Q: What does r²SCAN with HSE06 band edges give for a B vacancy (VB) in SrMgB2O5 (space group P21/c) (site 4e at 0.18 0.09 0.43)?
A: The N_unpaired (q = +2) is 1, the N_unpaired (q = +1) is 0.00, the N_unpaired (q = 0) is 1, the N_unpaired (q = -1) is 0.00, the N_unpaired (q = -2) is 1 and the N_unpaired (q = -3) is 0.00.

Q: What does r2SCAN meta-GGA give for the (101) surface of Zr2NiPdCu2In2 (space group P-4m2) (terminated by 2 In, with NiPd beneath)?
A: The work function Φ is 4.16 eV.